Calculated properties

DD-PBE0 on HSE06 geometries run on diamond cubic Si, Sb–Au complex (Sb_Si–Au_Si), charge 0, spin 1, about C3v symmetry, nucleus: Si with 4 Si at 2.36 Å, 5.9 Å from the atom with the most spin, mean of 6 alike (remark: the ground state is unsure; the isotropic part lacks core polarization) finished: ²⁹Si a_iso = -11.3 MHz, anisotropic ²⁹Si hyperfine constant b (A∥ = a + 2b) = -2.23 MHz
HSE06 run on 4H-SiC, Mg–B complex (Mg_Si–B_C), 4H polytype, charge 0, spin 1/2, on the hexagonal site of Si and the quasi-cubic site of C, about C1 symmetry, nucleus: Si with 4 C at 1.86 to 1.88 Å, 1.86 Å from the atom with the most spin (remark: this charge is never the stable one; the isotropic part lacks core polarization) finished: ²⁹Si a_iso = 24.8 MHz, anisotropic ²⁹Si hyperfine constant b (A∥ = a + 2b) = 0.55 MHz